* CaAg2 (Imma): RPBE (remark: not checked against measurements) squared Drude plasma energy (along a) 32.1 eV², squared Drude plasma energy (along b) 20.6 eV², squared Drude plasma energy (along c) 24.6 eV²
* MoB (I41/amd): GGA-PBEsol (remark: not checked against measurements) squared Drude plasma energy (along a) 33.9 eV², squared Drude plasma energy (along c) 22.9 eV²
* cobalt platinum oxide (CoPtO2) (R-3m): RPBE (remark: not checked against measurements) squared Drude plasma energy (along a) 27.2 eV², squared Drude plasma energy (along c) 0.0376 eV²